Simulation summary

SrAu2Si2 [I4/mmm] / r2SCAN meta-GGA / energy of formation: -0.52 eV/atom